formula; system; theory; remark; Arrhenius activation energy for molecular desorption (250 °C) [eV]; log10 of the rate coefficient for molecular desorption in s⁻¹ at 150 °C; log10 of the rate coefficient for molecular desorption in s⁻¹ at 250 °C; log10 of the rate coefficient for molecular desorption in s⁻¹ at 350 °C; log10 of the rate coefficient for molecular desorption in s⁻¹ at 450 °C
amorphous HfO2 with 6.7 OH per nm² plus the O-MoO2Br* groups left by O-H* + MoO2Br2 → O-MoO2Br* + HBr; H2 adsorbed, 1.19 nm² supercell; transition-state theory on HSE06-D3(BJ)//r2SCAN+rVV10; "not checked against measurements; one patch of a glass that a learned potential made"; 0.06; 12.3; 12.5; 12.6; 12.6